* Mn$_{2}$BN (space group #187): DFT-r2SCAN elastic shear modulus 214 GPa, E 532 GPa